initially bare NiAl(110), after adsorbing 8.7 I per nm², reaction 1/2 I2(g) → I(surface), 0.92 nm² cell
functional: RPBE//r²SCAN+rVV10
remark: r2SCAN+rVV10 missed its lab check; a rebuilt layer, which a real surface needn't reach
mean reaction energy (from zero up to this coverage): -0.77 eV
mean reaction energy (from 4.3 per nm² up to this coverage): -0.44 eV

monolayer H-terminated Si(110) (one H per top Si atom) after uptake of a further 3.2 H atoms per nm², reaction H(g) → H(surface), 1.25 nm² cell
functional: HSE06//r²SCAN+rVV10
remark: r2SCAN+rVV10 missed its lab check on metals; a rebuilt layer, which a real surface needn't reach
mean reaction energy (from zero up to this coverage): -2.17 eV

initially bare Ag(100), after adsorbing 18.1 Br per nm², reaction 1/2 Br2(g) → Br(surface), 1.33 nm² cell
functional: rev-vdW-DF2//r²SCAN+rVV10
remark: r2SCAN+rVV10 missed its lab check; a rebuilt layer, which a real surface needn't reach
mean reaction energy (from zero up to this coverage): -1.16 eV
mean reaction energy (from 12.0 per nm² up to this coverage): -1.03 eV

Cl/InP(110) with 10.9 Cl atoms nm⁻² adsorbed on the originally clean surface, reaction HCl(g) → Cl(surface) + 1/2 H2(g), 1.47 nm² cell
functional: rev-vdW-DF2//r²SCAN+rVV10
remark: r2SCAN+rVV10 missed its lab check on metals; a rebuilt layer, which a real surface needn't reach
mean reaction energy (from zero up to this coverage): -0.72 eV

GaN(10-10) (initially clean) + 1.0 HCl(ads) per nm², reaction HCl(g) → HCl(surface, split or whole), 0.99 nm² cell
functional: (RPA+rSE)@PBEsol//r²SCAN+rVV10
remark: not checked against measurements
mean reaction energy (from zero up to this coverage): -2.94 eV

F-adsorbed Mo(100) (θ = 7.6 F/nm², initially adsorbate-free surface), reaction F(g) → F(surface), 0.79 nm² cell
functional: r²SCAN+rVV10
remark: this method missed its lab check; r2SCAN+rVV10's magnetism here may be an artefact
mean reaction energy (from zero up to this coverage): -5.46 eV

initially bare amorphous HfO<sub>2</sub> surface at an adsorbed HBr coverage of 10.0 nm⁻², reaction HBr(g) → HBr(surface, split or whole), 1.20 nm² cell
functional: HSE06//r²SCAN+rVV10
remark: not checked against measurements; a rebuilt layer, which a real surface needn't reach; one patch of a glass that a learned potential made
mean reaction energy (from zero up to this coverage): -0.90 eV
mean reaction energy (from 7.5 per nm² up to this coverage): -0.35 eV

Cl-adsorbed Cu(111) (θ = 13.7 Cl/nm², initially adsorbate-free surface), reaction HCl(g) → Cl(surface) + 1/2 H2(g), 0.66 nm² cell
functional: r²SCAN+rVV10
remark: this method missed its lab check; a rebuilt layer, which a real surface needn't reach
mean reaction energy (from zero up to this coverage): -0.67 eV

rearranged form of fluorinated wurtzite ZnO(10-10), with F, after adsorbing 6.0 HF per nm², reaction HF(g) → HF(surface, split or whole), 1.34 nm² cell
functional: r²SCAN+rVV10
remark: not checked against measurements; a rebuilt layer, which a real surface needn't reach
mean reaction energy (from zero up to this coverage): -1.46 eV
mean reaction energy (from 4.5 per nm² up to this coverage): -1.89 eV

hydroxylated rutile SnO2(110), with 4.7 terminal OH and 4.7 bridging OH per nm², after adsorbing 1.6 HCl per nm², reaction HCl(g) → HCl(surface, split or whole), 1.29 nm² cell
functional: RPBE//r²SCAN+rVV10
remark: not checked against measurements; sensitive to the slab's thickness
mean reaction energy (from zero up to this coverage): -0.70 eV
mean reaction energy (from 0.8 per nm² up to this coverage): -0.79 eV

initially bare Ir(111), after adsorbing 11.8 H per nm², reaction 1/2 H2(g) → H(surface), 0.76 nm² cell
functional: RPBE//r²SCAN+rVV10
remark: r2SCAN+rVV10 missed its lab check
mean reaction energy (from zero up to this coverage): -0.26 eV
mean reaction energy (from 7.9 per nm² up to this coverage): -0.15 eV

reconstructed, initially bare β-Ga<sub>2</sub>O<sub>3</sub>(010) surface with 0.7 HBr/nm² adsorbed, reaction HBr(g) → HBr(surface, split or whole), 1.37 nm² cell
functional: RPBE//r²SCAN+rVV10
remark: not checked against measurements
mean reaction energy (from zero up to this coverage): -1.80 eV

surface-hydroxylated m-ZrO<sub>2</sub>(-111) having 4.5 bridging hydroxyls (OH) per nm² and then taking up 3.0 HF/nm², reaction HF(g) → HF(surface, split or whole), 1.33 nm² cell
functional: r²SCAN+rVV10
remark: not checked against measurements; a rebuilt layer, which a real surface needn't reach
mean reaction energy (from zero up to this coverage): -1.81 eV
mean reaction energy (from 1.5 per nm² up to this coverage): -1.81 eV

AlN(0001) with a mixed termination of 75% Al–NH<sub>2</sub> and 25% Al–NH<sub>3</sub>, after Br replaces 1.0 × 10¹⁴ NH<sub>2</sub> per cm², reaction NH2(surface) + 1/2 Br2(g) → Br(surface) + 1/2 N2(g) + H2(g), 1.00 nm² cell
functional: HSE06//r²SCAN+rVV10
remark: not checked against measurements; the polar slab has an unscreened field
mean reaction energy (from zero up to this coverage): -0.34 eV

initially bare Si0.5Ge0.5(100), with buckled dimers (p(2×2)), after adsorbing 3.3 F per nm², reaction HF(g) → F(surface) + 1/2 H2(g), 1.23 nm² cell
functional: HSE06//r²SCAN+rVV10
remark: r2SCAN+rVV10 missed its lab check on metals; one random arrangement of the alloy
mean reaction energy (from zero up to this coverage): -1.66 eV

F-adsorbed Ru(0001) (θ = 11.9 F/nm², initially adsorbate-free surface), reaction F(g) → F(surface), 0.76 nm² cell
functional: r²SCAN+rVV10
remark: this method missed its lab check
mean reaction energy (from zero up to this coverage): -4.03 eV

O-adsorbed Al(111) (θ = 1.2 O/nm², initially adsorbate-free surface), reaction O(g) → O(surface), 0.83 nm² cell
functional: rev-vdW-DF2//r²SCAN+rVV10
remark: r2SCAN+rVV10 missed its lab check
mean reaction energy (from zero up to this coverage): -7.47 eV

initially bare anatase TiO2(101), after replacing 3.4 O per nm² by 2 Cl each, reaction O(surface) + 2 HCl(g) → 2 Cl(surface) + H2O(g), 1.16 nm² cell
functional: HSE06//r²SCAN+rVV10
remark: not checked against measurements
mean reaction energy (from zero up to this coverage): -0.58 eV
mean reaction energy (from 2.6 per nm² up to this coverage): -0.22 eV

initially bare Pt(111), after adsorbing 1.2 Cl per nm², reaction HCl(g) → Cl(surface) + 1/2 H2(g), 0.80 nm² cell
functional: rev-vdW-DF2//r²SCAN+rVV10
remark: r2SCAN+rVV10 missed its lab check; r2SCAN+rVV10's magnetism here may be an artefact
mean reaction energy (from zero up to this coverage): -0.59 eV

originally adsorbate-free Ge(100) with buckled dimer rows in p(2×2) order, with 9.4 Br nm⁻² added by adsorption, reaction 1/2 Br2(g) → Br(surface), 1.28 nm² cell
functional: RPBE//r²SCAN+rVV10
remark: r2SCAN+rVV10 missed its lab check on metals; a rebuilt layer, which a real surface needn't reach
mean reaction energy (from zero up to this coverage): -1.05 eV
mean reaction energy (from 7.8 per nm² up to this coverage): -0.56 eV

O/TiN(100) with 11.2 O atoms nm⁻² adsorbed on the originally clean surface, reaction O(g) → O(surface), 0.71 nm² cell
functional: rev-vdW-DF2//r²SCAN+rVV10
remark: not checked against measurements; a rebuilt layer, which a real surface needn't reach; the slab may be too thin
mean reaction energy (from zero up to this coverage): -6.11 eV

monolayer MoS2, after replacing 2.9 S per nm² by Cl, reaction S(surface) + HCl(g) + 1/2 H2(g) → Cl(surface) + H2S(g), 1.40 nm² cell
functional: HSE06//r²SCAN+rVV10
remark: not checked against measurements
mean reaction energy (from zero up to this coverage): 1.72 eV
mean reaction energy (from 1.4 per nm² up to this coverage): 1.71 eV

NH<sub>2</sub>/NH-terminated a-Si<sub>3</sub>N<sub>4</sub> with 0.9 HCl/nm² adsorbed (rearranged structure), reaction HCl(g) → HCl(surface, split or whole), 1.16 nm² cell
functional: r²SCAN+rVV10
remark: not checked against measurements; a rebuilt layer, which a real surface needn't reach; its edge-sharing tetrahedra may be unusually reactive; one patch of a glass that a learned potential made
mean reaction energy (from zero up to this coverage): -2.26 eV

H-adsorbed Ni(111) (θ = 14.4 H/nm², initially adsorbate-free surface), reaction 1/2 H2(g) → H(surface), 0.62 nm² cell
functional: rev-vdW-DF2//r²SCAN+rVV10
remark: r2SCAN+rVV10 missed its lab check; its electronic state is in doubt
mean reaction energy (from zero up to this coverage): -0.52 eV
mean reaction energy (from 9.6 per nm² up to this coverage): -0.43 eV